Simulation summary

[PBEsol on HSE06 geometries] monoclinic hafnium dioxide (P21/c, #14), Mo_i defect, charge +3, spin 1/2, about C1 symmetry, nucleus: Hf with 7 O at 2.04 to 2.25 Å, 3.87 Å from the atom with the most spin (remark: hardly checked against measurements for such a metal; the isotropic part lacks core polarization): isotropic ¹⁷⁷Hf hyperfine coupling a = 10.4 MHz, axial ¹⁷⁷Hf hyperfine coupling b (A∥ = a + 2b) = 0.87 MHz
[HSE06 on r2SCAN+rVV10 geometries] Al substituting for Hf paired with an O vacancy at the 180° domain wall on (010) in polar orthorhombic (Pca2₁) Hf0.5Zr0.5O2, tetragonal pattern: kept, polar layers: in register, cation order: alternating planes along c, defect charge: +1, positions in nonpolar parent cell: (0, 0, 0) and (0.25, -0.25, -0.25), O site coordination: 3, wall area per defect: 53 Å² (remark: not checked against measurements; uncorrected for its images' field, which can attract the wall): size of its energy difference between the two domains = 0.096 eV
[PBE0-D3(BJ) on r2SCAN+rVV10 geometries] SiO2 (amorphous), reaction Si-O + CH3OH → Si-OCH3 + H-O of one molecule with one Si-O bond, scissile bond of 1.62 Å chosen to give a low-energy product, attacked Si center 4-fold coordinated by O, departing O 2-fold by Si with a bond angle of 143° (remark: the same calculation in r2SCAN+rVV10 missed its lab check on reaction energies; a learned potential made the glass): reaction energy (from the free gas and the empty glass, negative if favourable) = -1.00 eV
[LAK ΔSCF on r2SCAN geometries] a-In–Ga–Zn–O with cation ratio In:Ga:Zn = 1:1:4, O atom (neighbours Ga at 1.84 Å (which has 3 O), Ga at 1.89 Å (4 O), In at 2.14 Å (2 O); 3.08 Å from the defect) at an O vacancy holding one H (charge -1; as H on metal; the missing O was bonded to 1 Ga and 2 Zn; nearest metals Ga at 1.9 Å, Zn at 2.0 Å, Zn at 2.5 Å, Zn at 3.5 Å and Zn at 3.6 Å) (remark: not checked against measurements; a learned potential made the glass; metals trap two of the electrons, and in HSE06 such forms are almost never as stable as charge +1; includes a lasting rearrangement of the glass; without the cell's charged background, about 0.2 eV higher per unit of positive charge): core-level O 1s binding-energy shift (relative to its element's mean in the defect-free film) = 0.35 eV
[r2SCAN] O vacancy with added 2 F near the interface of amorphous Al2O3 on β-Ga2O3(-201), d_int = 1.1 Å (in a-Al2O3, from interface #1) (remark: one site in one model; not checked against measurements): binding energy (positive if bound) relative to 2 separate atoms of interstitial F 5.2 Å into the amorphous Al2O3 (Fermi level at the CBM of β-Ga2O3) = 4.23 eV
[RPBE//rev-vdW-DF2] reaction 2 Ni(PF3)4(g) + SiHCl3(g) + H2(g) → Ni2Si(s) + 8 PF3(g) + 3 HCl(g) (remark: this method missed its lab check, putting depositions too far uphill): electronic reaction energy = 3.49 eV, reaction free energy with each gas at 1 bar (200 °C) = -2.21 eV, reaction free energy with each gas at 1 bar (300 °C) = -3.28 eV, reaction free energy with each gas at 1 bar (400 °C) = -4.33 eV
[optB88-vdW on rev-vdW-DF2 geometries] bare Cu2O(111), ordered monolayer of the thiol C8H18S (R-SH → RS* + H*, R = octyl, H* on a surface anion), 3.23 molecules per nm², 1 per cell (remark: not checked against measurements; a non-stoichiometric surface may be more stable; includes a rearrangement of the surface): reaction energy per molecule (from the uncoated surface and the gas, negative if favourable) = -2.58 eV
[LAK on r2SCAN geometries] a-In–Ga–Zn–O with cation ratio In:Ga:Zn = 2:1:1, In atom (bonded to 5 O; 3.30 Å from the defect) at an O vacancy holding one H (charge +1; as H on metal; the missing O was bonded to 1 In and 2 Ga; nearest metals Ga at 1.8 Å, In at 2.0 Å, Ga at 2.7 Å, Zn at 3.2 Å and In at 3.3 Å) (remark: such values missed their lab check, which had only other elements; a learned potential made the glass): quadrupole coupling C_Q of ¹¹⁵In = 224 MHz
[r2SCAN+rVV10] monoclinic ZrO2 of space group P21/c doped with La (6.25% of cation sites) and Si (3.12% of cation sites), compensated by vacancies on 1.56% of O sites, σ = 0, single SQS configuration, Zr29La2SiO63 (remark: not checked against measurements; the monoclinic phase is strongly distorted): Hill bulk modulus = 169 GPa, Hill shear modulus = 78 GPa
[optB88-vdW//rev-vdW-DF2] the reaction Mo(acac)* + H* → Mo* + Hacac* on Mo(321), Hacac: acetylacetone (enol), acac: acetylacetonate (remark: this method puts whole depositions too far uphill): reaction energy (each species adsorbed separately) = 1.21 eV
[a collision-limit estimate on r2SCAN-D4//PBE0-D3(BJ) with Lindemann falloff] the gas-phase reaction cyclo[C(CH2CH3)(SiI3)CHCHCHCH] → EtCp + SiI3 (remark: not checked against measurements): log10 of an upper bound on the rate constant in s⁻¹ (300 °C, in 100 Pa of N2) = 0.0
[r2SCAN] CaF2 (calcium difluoride) (Fm-3m, #225), cubic fluorite phase, [100] tensile loading, zero lateral and shear stresses (remark: past the first instability in r2SCAN): transverse strain (along [010], at 57.5% tensile strain) = 2.2 %, transverse strain (along [010], at 60% tensile strain) = 2.9 %
[RPBE ΔSCF on r2SCAN+rVV10 geometries] pristine (010) facet of Pnma NiSi (smallest lattice constant b), O atom (in C4H10AlO; bonded to C and Al, and to Si of the surface) of reacted AlMe2(OiPr) (split into C4H10AlO (on Ni and Si) and CH3 (on Si)), coverage 0.44 × 10¹⁴ cm⁻² (remark: its lab check passed, but had no case like this; the thin slab distorts; the surface is metastable, as it has a lower form; other products may be lower): core-level O 1s binding energy (from the Fermi level, calibrated to one measured line) = 532.46 eV
[CCSD(T)//ωB97X-D3(BJ)] dissociative ionization of gas-phase MoOBr3 by electron impact to give MoBr3⁺ + O + 2e⁻ (remark: not checked against measurements; some of this molecule's thresholds have a large triples correction): thermochemical threshold energy at 0 K = 14.85 eV
[r2SCAN+rVV10] AlN(0001), with OH on three in four of the top Al atoms and H2O on the rest, etch step *Al + *OH + HF(g) → *Al-F + H2O(g) (HF turning OH into H2O), 1.00 nm² cell (remark: not checked against measurements; other bonds change too; the polar slab has an unscreened field; the surface is metastable, as it has a lower form): activation barrier (from the adsorbed state) = 0.59 eV
[LC-ωPBE-D3(BJ)/SMD//B3LYP-D4] hydrolysis of the Si-Si bond in Si(OH)2F-SiH3 (a cluster model of silicon) in aqueous solution, pure water, 3 explicit water molecules added, via the associative pathway (remark: this method missed its lab check; the change with temperature is unreliable): log10 of the Eyring rate per bond in s⁻¹ (80 °C, in pure water) = -3.2, log10 of the Eyring rate per bond in s⁻¹ (160 °C, in pure water) = -1.8